Calculated properties

[PBEsol on HSE06 geometries] GaAs, Be_Ga-V_As, charge +1, spin 1/2, about Cs symmetry, nucleus: As with 4 Ga at 2.45 to 2.47 Å, 2.45 Å from the atom with the most spin (remark: this charge is never the stable one): quadrupole coupling constant e²qQ/h of ⁷⁵As = 23.6 MHz, atomic spin population (Voronoi partitioning) = 0.043 electrons